{"formula": "zircon (ZrSiO4)", "case": "W_Si, dopant-favourable growth limit, (Δμ_W, Δμ_Si) = (-0.04, -3.04) eV with respect to the elements", "xc": "r2SCAN with HSE06 band edges", "remark": "not checked against measurements", "energy of formation for net charge +2 with the electron chemical potential at the VBM [eV]": -4.74, "energy of formation for net charge +1 with the electron chemical potential at the VBM [eV]": -1.31, "energy of formation for net charge 0 with the electron chemical potential at the VBM [eV]": 3.06, "energy of formation for net charge -1 with the electron chemical potential at the VBM [eV]": 8.53, "energy of formation for net charge -2 with the electron chemical potential at the VBM [eV]": 14.59, "energy of formation for net charge -3 with the electron chemical potential at the VBM [eV]": 20.05}
{"formula": "amorphous-phase Ta3N5", "case": "reaction Ta-N + HBr → Ta-Br + H-N of one molecule with one Ta-N bond, single representative site, r(Ta–N) = 2.04 Å, 5 N on the attacked Ta, 4 Ta on the leaving N, angles to the bond 97°/98°/140°", "xc": "PBE0-D3(BJ) on r2SCAN+rVV10 geometries", "remark": "a learned potential made the glass; the molecule splits at another bond first; the attacked bond doesn't fully break", "calculated product-state energy gap of the cell at the Gamma point [eV]": 2.64}
{"formula": "amorphous In-Ga-Zn oxide (In:Ga:Zn = 2:1:3)", "case": "O atom (bonded to 1 In and 2 Zn; 3.73 Å from the defect) at interstitial H (charge -1; as a hydroxyl; nearest metals Zn at 2.4 Å, Zn at 2.5 Å, Ga at 2.5 Å, In at 2.8 Å and Ga at 3.0 Å)", "xc": "LAK on r2SCAN geometries", "remark": "such values missed their lab check; a learned potential made the glass; metals trap two of the electrons, and in HSE06 such forms are almost never as stable as charge +1; includes a lasting rearrangement of the glass", "¹⁷O quadrupolar coupling constant C_Q [MHz]": 4.85}
{"formula": "RuO(CH2CHCHCH2)* dissociation into RuO* and CH2CHCHCH2* on Ru(10-15)", "xc": "harmonic transition-state theory on RPBE//rev-vdW-DF2", "log10 k_b (s⁻¹ per site, unit coverages) at 300 °C": 5.3}